When a Ga atom (neighbours O at 1.81, 1.87, 1.90 and 1.93 Å; nearest metal Zn at 2.94 Å; 3.75 Å from the defect) at an O vacancy (charge +2; the missing O was bonded to 1 In and 2 Ga; nearest metals In at 2.0 Å, Ga at 2.7 Å, Ga at 3.0 Å, Ga at 3.2 Å and Ga at 3.7 Å) in amorphous InGaZnO4 of low density (4.75 g/cm³) is calculated with r²SCAN (remark: such values missed their lab check; a learned potential made the glass; includes a lasting rearrangement of the glass), the ⁷¹Ga quadrupole coupling constant (C_Q) is 30.9 MHz and the electric-field-gradient (EFG) asymmetry η is 0.61.